LAK on r2SCAN geometries run on low-density a-InGaZnO₄ model with ρ = 4.75 g·cm⁻³, In atom (neighbours O at 2.08, 2.12, 2.25 and 2.32 Å; nearest metal Ga at 2.95 Å; 1.89 Å from the defect) with the most spin in its sphere at an O vacancy (charge +1; the missing O was bonded to 1 In and 2 Zn; nearest metals In at 1.9 Å, Zn at 2.4 Å, Zn at 2.7 Å, Ga at 3.2 Å and Ga at 3.4 Å) (remark: a learned potential made the glass; this form is never the stable one in HSE06) finished: Ns↑ − Ns↓ in the atom's PAW sphere = 0.151 electrons, p component of the local spin magnetization in the PAW sphere = 0.082 electrons, d spin density integrated over the atom's PAW sphere = 0.000 electrons